r2SCAN meta-GGA predicts that nickel germanide (No. 191) has an average QTAIM charge of Ni of -0.14 e and an average QTAIM charge of Ge of 0.14 e. r2SCAN+rVV10 gives C₁₃H₁₉N₃O₅ (No. 4) an average QTAIM charge of C of 0.35 e, an average QTAIM charge of H of 0.30 e, an average QTAIM charge of O of -1.27 e and an average QTAIM charge of N of -1.29 e.